DFT results

According to DD-RSH-CAM, Cr replacing Y in rhombohedral FOY has a closest chromium–oxygen distance, charge state +3 of 1.58 Å, an off-centre displacement of the Cr atom at charge +3 of 0.78 Å, a closest chromium–oxygen distance, charge state +2 of 1.63 Å, an off-centre displacement of the Cr atom at charge +2 of 0.74 Å, a closest chromium–oxygen distance, charge state +1 of 1.75 Å and an off-centre displacement of the Cr atom at charge +1 of 0.65 Å.